First-principles data

PBEsol gives a Bi$_{\mathrm{Te}}$ center (next to 1 Ag, 1 Cu and 2 In) in In$_4$CuAg$_3$Te$_8$ [P$\bar{4}$] (1 out of 16) a substitution energy of 1.13 eV. HSE06 gives an Ag$_{\mathrm{Pd}}$ center (5-fold site) in Sn$_4$ZnPd$_3$La$_2$ [C222] (1 out of 9) a density of states within about 0.4 eV of the Fermi level of 0.348 states/eV per atom.